Simulation summary

crystal  system  method  shortest nonbonded distance from adsorbate H to surface Co [Å]  largest change in F-H bond length on adsorption [Å]
HF adsorbed on Co(0001), with a full layer of H in fcc hollows  coverage 1.19 per nm², intact  r2SCAN+rVV10  2.87  0.006